Compound & Space group & Case & Functional & Remark & Result \\
\hline
tetragonal AgVF6 & P42/mcm & neutral vanadium-on-silver antisite, 32-site supercell & DD-PBE0 & doubtful & calculated largest eigenvalue gap in the neighborhood of the Fermi level 2.688 eV \\
SrZnIn2Sn & I4mm & - & PET-OMat-S (machine-learned potential) & - & elastic stiffness coefficient c44 13.48 GPa; VRH Poisson's ratio 0.366; polycrystalline longitudinal elastic wave velocity vl 2.943 km s⁻¹; transverse acoustic velocity vT in polycrystalline form 1.354 km s⁻¹; θD from the mean sound velocity 150.3 K \\
rhombohedral Au3AgZn4 & R-3m & neutral zinc vacancy (V_Zn) (14-fold site), 32-atom cell, μi = μi(pure element) & PBEsol & - & defect formation enthalpy ΔHf 0.70 eV \\
tetragonal Fr2ZnF4 & I4/mmm & fluorine-site chlorine (Cl_F) (next to 1 Zn), on 1 of 20 sublattice sites & r2SCAN & - & calculated largest eigenvalue gap in the neighborhood of the Fermi level 4.851 eV; calculated E_LUMO − E_HOMO 4.851 eV \\
monoclinic Cu2NiSiO5 & C2/m & neutral nickel self-interstitial (Ni_i), 36-site supercell & r2SCAN & - & M_tot per cell 15.96 μB; highest spin moment of any atom 1.693 μB \\
Ba2Pd4AuSn3 & P-4m2 & - & optB86b-vdW & doubtful: it includes the strain energy of another functional's geometry & formation enthalpy -0.68 eV atom⁻¹ \\
rhombohedral CaIrGaAl & R3m & - & PBEsol & - & θD from the mean sound velocity 291.4 K \\
orthorhombic CsCuS & Cmcm & sulfur-site selenium (Se_S), on 1 of 12 sublattice sites & HSE06 & - & calculated largest eigenvalue gap in the neighborhood of the Fermi level 2.783 eV; calculated E_LUMO − E_HOMO 2.783 eV \\